Simulation summary

Within optB88-vdW//rev-vdW-DF2, Mo((CH3)3CN)2(CH3)Cl adsorbed on Mo(110) (remark: the same calculation in rev-vdW-DF2 missed its lab check; a ligand is bound by another atom than usual) is found to have a formation energy referenced to solid Mo and gas-phase CH4, NH3, HCl and H2 of 1.67 eV.
Si2Cl6 adsorbed on the α-cristobalite SiO2 (101) surface with 2.4 OSiMe3 nm⁻² and 2.4 OH nm⁻² (adsorbed without dissociation, 0.61/nm²) was studied in HSE06-D3//r²SCAN+rVV10 (remark: not checked against measurements; distant slab atoms move, so it may depend on the cell's size; one of several forms of this termination), where its adsorption energy, negative when adsorption is favourable equals -0.63 eV.
A Ge interstitial in silicon (charge +1, spin 1/2, about C3v symmetry, nucleus: Si with 4 Si at 2.36 Å, 6.75 Å from the atom with the most spin) was studied in DD-PBE0 on HSE06 geometries (remark: this charge is never the stable one; probably depends on the cell's size), where its ∫(ρ↑ − ρ↓) dV over the atom's Voronoi cell equals 0.005 electrons.
Within PBE0-D3(BJ)//ωB97X-D3(BJ), the gas-phase dissociative ionization e⁻ + LaMeCl2 → LaCl2 + CH3⁺ + 2 e⁻ (remark: not checked against measurements) is found to have an E_th (thermochemical, 0 K) of 12.70 eV.
Within r²SCAN+rVV10, SnMe4 adsorbed on bare Cu(111) (adsorbed without dissociation, 1.14/nm²) is found to have a shortest non-bonded adsorbate H to surface Cu distance of 2.62 Å.
Within r²SCAN+rVV10, an isolated slab with 6 metal-atom layers built from bulk ferroelectric Pca21 HfO2 in the (101) orientation (polar along c, each face carrying 3 H2O per 36 Å² cell, with 1 H⁺ fewer on the positive face and 1 more on the negative face) (remark: not checked against measurements) is found to have a cation interlayer distance d_1,2, counted from the positive polar face of 1.635 Å, a cation interlayer distance d_2,3, counted from the positive polar face of 1.899 Å, a cation interlayer distance d_3,4, counted from the positive polar face of 1.771 Å, a cation interlayer distance d_4,5, counted from the positive polar face of 1.832 Å and a cation interlayer distance d_5,6, counted from the positive polar face of 1.778 Å.
Within rev-vdW-DF2, the band of the In-F stretch of F bonded to two In (4 modes per cell) on fluorinated bixbyite In2O3(111), with 10.1 F per nm² (1.8 nm² cell) (remark: such values missed their lab check in r2SCAN+rVV10; one of several forms of this termination; less sure, as it couples to atoms that were held) is found to have an intensity-weighted average harmonic wavenumber of 415 cm⁻¹.
the gas-phase reaction PdCp2 + H2O → PdCp(OH) + CpH was studied in PBE0-D3(BJ) (remark: not checked against measurements; the saddle lies below the separated products; a ground state's spin is unsure; the barrier from the reactants' complex may be much higher), where its one-step enthalpic barrier at 298 K, measured from the isolated reactants equals 109.0 kJ mol⁻¹ and its S(TS) − ΣS(separated reactants) at 298 K and 1 bar, one step equals -134 J/(mol K).
the gas-phase dissociative electron attachment e⁻ + Nb(NEt2)3 → Nb(NEt2)2 + NEt2⁻ was studied in ωB97M-V//ωB97X-D3(BJ) (remark: not checked against measurements), where its E_th (thermochemical, 0 K) equals 2.64 eV.
A Ga atom (bonded to 5 O at 1.88 to 2.00 Å) in InGaZnO4 in the amorphous phase (defect-free, melt-quenched sample 3) was studied in HSE06 on r²SCAN geometries (remark: such values missed their lab check; a learned potential made the glass), where its C_Q(⁷¹Ga) equals -7.5 MHz.
HCO(ads) on Al3Ta(110) with Al termination was studied in optB88-vdW//rev-vdW-DF2 (remark: the same calculation in rev-vdW-DF2 missed its lab check), where its reaction energy to form it from the gases CH4, H2O and H2 equals 1.40 eV.
The C-Hf pair (C_{Si}–Hf_{Si}) in β-silicon nitride (charge 0, C1 but nearly Cs symmetry, atom: the defect's C, with 3 N as neighbours) was studied in DFT (r2SCAN), where its Einstein frequency along the stiffest axis (all other atoms fixed) equals 1115 cm⁻¹, its single-atom vibrational frequency along the axis of intermediate stiffness with all other atoms frozen equals 997 cm⁻¹ and its Einstein wavenumber along the softest principal axis (all other atoms fixed) equals 626 cm⁻¹.
An O atom (bonded to 1 In and 3 Zn; 2.49 Å from the defect) at an O vacancy holding one H (charge -1; as H on metal; the missing O was bonded to 1 In and 3 Zn; nearest metals In at 1.9 Å, Zn at 1.9 Å, Zn at 2.3 Å, Zn at 2.4 Å and Zn at 3.6 Å) in amorphous oxide of In and Zn in the atomic ratio 1:2 was studied in DFT (r2SCAN) (remark: such values missed their lab check; a learned potential made the glass; it may ionize in a larger cell; metals trap two of the electrons, and in HSE06 such forms are almost never as stable as charge +1), where its ¹⁷O C_Q equals -0.76 MHz and its electric-field-gradient (EFG) asymmetry η equals 0.87.
An In atom (bonded to 5 O; 3.30 Å from the defect) at an O vacancy holding two H (charge +2; as one H on metal and a hydroxyl; the missing O was bonded to 3 In; nearest metals In at 2.1 Å, In at 2.1 Å, In at 2.3 Å, In at 3.4 Å and In at 3.6 Å) in amorphous In-Zn oxide (In:Zn = 5:1) was studied in DFT (r2SCAN) (remark: not checked against measurements; a learned potential made the glass; includes a lasting rearrangement of the glass; without the cell's charged background, about 0.2 eV higher per unit of positive charge; with the core hole its sign may differ), where its initial-state indium 1s core-electron binding energy minus its mean value in the film without defects equals 0.33 eV and its defect-induced initial-state shift in the In 1s binding energy of the same atom equals 0.27 eV.
Substitutional Be on the Si site in 4H-silicon carbide (space group #186) (4H, hexagonal silicon site, -2 charge state, defect density 1e20 cm⁻³, electron-phonon scattering neglected) was studied in PBEsol (partly with r²SCAN force constants) + T-matrix and Boltzmann transport (remark: the same calculation in r2SCAN missed its lab check on dopants that give free carriers; the defect's scattering is probably a little low; the change in the bonds probably reaches beyond the atoms calculated), where its avg. phonon-defect scattering rate (ΔIFC only, f = 2 THz) equals 0.032 ns⁻¹, its avg. phonon-defect scattering rate (ΔIFC only, f = 3 THz) equals 0.18 ns⁻¹, its avg. phonon-defect scattering rate (ΔIFC only, f = 4 THz) equals 0.63 ns⁻¹, its avg. phonon-defect scattering rate (ΔIFC only, f = 6 THz) equals 5.6 ns⁻¹, its avg. phonon-defect scattering rate (ΔIFC only, f = 8 THz) equals 56 ns⁻¹ and its avg. phonon-defect scattering rate (ΔIFC only, f = 12 THz) equals 85 ns⁻¹.
The Y-vacancy pair (Y_{Zr}–v_{O}) in HZO (space group #7) (+1 charge state, polar o-phase, Hf and Zr ordered on alternate (001) planes, O site with O–Zr = 2.04–2.16 Å (×2) and O–Hf = 2.13 Å (×1)) was studied in DFT (r2SCAN) (remark: such values missed their lab check, which had only other elements; the frozen core may make Hf's shifts 10 to 20% too large), where its Hf 4f binding energy shift relative to defect-free bulk in the initial-state approximation (single atom 3.1 Å from the defect centre) equals 0.22 eV and its Hf 4f binding energy shift relative to defect-free bulk in the initial-state approximation (single atom 5.4 Å from the defect centre) equals 0.37 eV.